First-principles data

Task: estimate the MACE-MPA-0 (machine-learned potential) result for SrZrO2Te [P4/mmm].
Answer: bulk modulus B 91 GPa